Q: What does r²SCAN give for nickel at the Σ5 [001](310) symmetrical tilt grain boundary in fcc aluminum (solute coverage of 0.99 nm⁻²) (remark: this method missed its lab check)?
A: The lowest segregation energy E_seg,min with respect to the most stable solute site in bulk Al (negative if bound) is -0.93 eV.